Calculated properties

| formula | space group | method | remark | top zone-centre optical mode [cm^-1] |
|---|---|---|---|---|
| TaWCN | Pmm2 | MACE-MPA-0 (machine-learned potential) | without LO-TO splitting | 538 |